Q: What does r²SCAN+rVV10 give for C2H4 adsorbed on β-Si3N4(0001) with 6.0 OH and 6.0 NH per nm² (coverage 0.67 per nm², intact) (remark: the surface is metastable, as it has a lower form)?
A: The shortest adsorbate-surface C(ads)···H(surf) contact (non-bonded) is 2.71 angstrom, the largest adsorption-induced change in C-C bond length is 0.002 angstrom and the largest-magnitude change in C-H bond length on adsorption (signed) is 0.001 angstrom.

Task: estimate the r²SCAN+rVV10 result for C2H2 on an a-SiO2 surface with an OH density of 4.1 nm⁻² (coverage 0.69 per nm², intact) (remark: one small patch, and a learned potential made the glass; the surface is metastable, as it has a lower form; at best metastable, as a reacted form is lower in r2SCAN+rVV10).
Answer: shortest adsorbate-surface C(ads)···H(surf) contact (non-bonded) 2.17 angstrom, largest-magnitude change in C-H bond length on adsorption (signed) 0.009 angstrom and largest adsorption-induced change in C-C bond length 0.003 angstrom

Q: What does r²SCAN+rVV10 give for CO2 on CH3-terminated Si(111), all top-layer Si dangling bonds capped by CH3 (coverage 0.87 per nm², intact) (remark: at best metastable, as a reacted form is lower in r2SCAN+rVV10)?
A: The shortest adsorbate-surface C(ads)···H(surf) contact (non-bonded) is 2.71 angstrom and the largest-magnitude change in C-O bond length on adsorption (signed) is 0.001 angstrom.

Task: estimate the r²SCAN+rVV10 result for thiophene adsorbed on 4H-SiC(0001), with one OH on each top Si atom (coverage 1.02 per nm², intact) (remark: an idealized termination).
Answer: shortest adsorbate-surface C(ads)···H(surf) contact (non-bonded) 2.53 angstrom